DFT results

Calculations on hBN with C on B(-1,0) B(0,0) B(1,0) B(1,1) N(-1,-1) N(0,-1) N(1,0) and Be on B(0,1) at (0, +1)% strain with ΔSCF with r2SCAN yield an E$_{triplet}$ − E$_{GS}$ of 2.54 eV.